| formula | space group | method | E_mix (ref. Ga2Al2PAs3 and Ga2Al2PSb3, both Pmm2) [meV atom⁻¹] |
|---|---|---|---|
| Ga2Al2PSb2As | Pmm2 | HSEsol | 28.42 |